According to r²SCAN+rVV10, Na8PdBi7Sb2 in P4/mmm has a ρ of 6.93 g/cm3, a decomposition energy (negative if stable) of 41 meV per atom, an E_coh of 2.41 eV per atom and a density of states at the Fermi level of 0.37 per eV per atom.
According to GGA-PBEsol, tetragonal AgAl₇Ca₂ in P4mm has a ρ of 3.09 g/cm3 and a density of states at the Fermi level of 0.23 per eV per atom.
According to r²SCAN+rVV10, rock-salt lead monotelluride in Fm3̄m has a ρ of 8.14 g/cm3, a decomposition energy (negative if stable) of -283 meV per atom and an E_coh of 3.29 eV per atom. In experiments on PbTe (Fm-3m), the density is 8.16 g/cm³ (300 K) and the cohesive energy is 2.41 eV per atom (heats of formation).
At the r²SCAN level, monoclinic LaNaNb₄O₁₂ in Pm shows a ρ of 4.97 g/cm3, a decomposition energy (negative if stable) of 24 meV per atom and an E_coh of 6.62 eV per atom.
According to GGA-PBEsol, La6InGa in P4/mmm has a ρ of 7.17 g/cm3 and a density of states at the Fermi level of 1.39 per eV per atom.
According to r²SCAN+rVV10, rhombohedral TlSbTe₂ (thallium antimony ditelluride) in R3̄m has a ρ of 7.22 g/cm3, a decomposition energy (negative if stable) of -27 meV per atom and an E_coh of 2.76 eV per atom. Experiment gives it a density of 7.26 g/cm³.
According to r²SCAN, tetragonal BrClCsF in P4mm has a ρ of 3.44 g/cm3, a decomposition energy (negative if stable) of 13 meV per atom and an E_coh of 2.61 eV per atom.
At the r²SCAN level, hexagonal Ba₃C₃IrN₃ in P6₃/m shows a ρ of 5.26 g/cm3, a decomposition energy (negative if stable) of -129 meV per atom and an E_coh of 5.83 eV per atom.
At the r²SCAN level, tetragonal AuBiCaKRb in P4/nmm shows a ρ of 4.45 g/cm3, a decomposition energy (negative if stable) of 97 meV per atom and an E_coh of 2.48 eV per atom.
At the GGA-PBEsol level, tetragonal BrRb₂Te₂ in I4/mmm shows a ρ of 4.51 g/cm3 and a density of states at the Fermi level of 0.17 per eV per atom.
According to r²SCAN+rVV10, BaH2S2 in R-3m has a ρ of 3.15 g/cm3 and an E_coh of 3.66 eV per atom.
At the rev-vdW-DF2 level, trigonal InPPbSe in P3m1 shows a ρ of 6.06 g/cm3 and a decomposition energy (negative if stable) of 170 meV per atom.
At the r²SCAN level, tetragonal Be₂CuInTe₄ in I4̄2m shows a ρ of 5.56 g/cm3, a decomposition energy (negative if stable) of 36 meV per atom and an E_coh of 3.25 eV per atom.
At the GGA-PBEsol level, orthorhombic CoTe₂ (cobalt ditelluride) in Pnnm shows a ρ of 8.30 g/cm3 and a density of states at the Fermi level of 0.86 per eV per atom. Experiment gives it a density of 8 g/cm³ (marcasite, from X-ray cell).
According to r²SCAN, LiRa2(BO3)F2 in P-421m has a ρ of 6.81 g/cm3, a decomposition energy (negative if stable) of 44 meV per atom and an E_coh of 5.49 eV per atom.
At the r²SCAN level, CeHfO4 in P21 shows a ρ of 8.47 g/cm3, a decomposition energy (negative if stable) of 88 meV per atom and an E_coh of 7.29 eV per atom.